PBEsol at r2SCAN's lattice run on β-silicon nitride (P6_3/m), interstitial C, charge +2, Cs symmetry (remark: the structure may be metastable in r2SCAN) finished: average C–N bond length over 2 bonds to the defect C = 1.398 Å